Calculated properties

When lanthanum yttrium indium nitride (LaY2InN) (space group P4/mmm) is calculated with DFT-PBEsol (remark: doubtful: the cell and its end members may not have kept one structure), the energy of mixing from La3InN and Y3InN in the Pm-3m structure is 41.95 meV/atom.